Calculated properties

Task: estimate the PBEsol ΔSCF on r2SCAN+rVV10 geometries result for an Al atom (bonded to 2 C, and to F of the surface) of intact adsorbed AlEt3 on a-Al₂O₃ with F coverage of 7.2 nm⁻² (coverage 0.90 per nm²) (remark: its lab check passed, but had no case like this; one small patch, and a learned potential made the glass; the surface is metastable, as it has a lower form; partly dissociated, with a bond stretched by over 18%; a bond of the surface opens).
Answer: Al 2p3/2 core-level shift with respect to the substrate line -0.71 eV

Q: What does CCSD(T)//ωB97X-D3(BJ) give for the formation of the GaF₂⁺/I⁻ ion pair in electron collisions with free GaF₂I molecules (remark: not checked against measurements)?
A: The 0 K thermochemical limit for the reaction is 9.24 eV.

Q: What does B2GP-PLYP-D3(BJ)//ωB97X-D3(BJ) give for the gas-phase dissociative ionization e⁻ + TaEtCl2 → TaEtCl⁺ (rearranged) + Cl + 2 e⁻ (remark: not checked against measurements; a ground state's spin is unsure)?
A: The 0 K thermochemical limit for the reaction is 11.69 eV.

Q: What does harmonic transition-state theory on optB88-vdW//rev-vdW-DF2 give for the fragmentation of surface-bound SiI₂N(C(CH₃)(NCH(CH₃)₂))(CH(CH₃)₂) into the adsorbates N,N'-diisopropylacetamidinate and SiI₂ on the nickel/silicon-terminated (111) face of NiSi (iPr-amd: N,N'-diisopropylacetamidinate) (remark: the same calculation in rev-vdW-DF2 missed its lab check on barriers; the surface itself rearranges; a bond is so stretched that an adsorbate may be little more than its pieces; close to its periodic image, so may depend on the cell's size; further bonds break past the saddle)?
A: The common logarithm of the rate constant of the back reaction in s⁻¹ per site, at 300 °C and unit coverages is 0.3.

Q: What does DFT-r2SCAN give for the germanium–vacancy pair moving on the silicon sublattice in fluorite-type nickel disilicide (path: the lowest for long-range travel) (remark: not checked against measurements)?
A: The diffusion energy barrier is 1.43 eV, the migration volume (positive if pressure raises the barrier) is 3.0 Å³, the biaxial strain sensitivity of the activation energy for migration, (001) plane, tension positive, signed minimum over orientations is -36 meV/%, the maximum ∂Em/∂ε_biax over orientations, (001) plane, tensile strain positive is 5 meV/%, the minimum strain derivative of the migration barrier over orientations, uniaxial stress along [100] (tensile strain positive) is -19 meV/% and the max. dE_m/dε over orientations (uniaxial stress ∥ [100], tensile ε > 0) is 4 meV/%.

Task: estimate the TASK result for a Si dangling bond (backed by three Si, a model of the Pb1 centre) near the interface of SiO₂/Si(001) (model 2) (1.1 Å into the Si from interface 2) (remark: one site in one model; the same calculation in HSE06 failed its lab check).
Answer: 0/-1 CTL with respect to the VBM of Si 0.95 eV

Q: What does binary-encounter-Bethe (BEB) theory on Hartree-Fock orbitals with an ωB97M-V threshold give for gaseous Ni(MeCp) (name: (methylcyclopentadienyl)nickel) (remark: not checked against measurements; Hartree-Fock's electronic state may differ from DFT's)?
A: The total electron-impact ionization cross section Q_ion(50 eV) is 15.7 Å², the total electron-impact ionization cross section Q_ion(70 eV) is 16.9 Å², the total electron-impact ionization cross section Q_ion(100 eV) is 16.8 Å², the total electron-impact ionization cross section Q_ion(200 eV) is 14.0 Å², the total electron-impact ionization cross section Q_ion(500 eV) is 8.69 Å² and the total electron-impact ionization cross section Q_ion(1000 eV) is 5.42 Å².

Task: estimate the ωB97M-V//ωB97X-D3(BJ) result for the gas-phase dissociative ionization e⁻ + SiMe3(NC4H8) → SiMe3 + NC4H8⁺ (rearranged) + 2 e⁻ (ligand: pyrrolidino) (remark: not checked against measurements).
Answer: 0 K thermochemical limit for the reaction 9.31 eV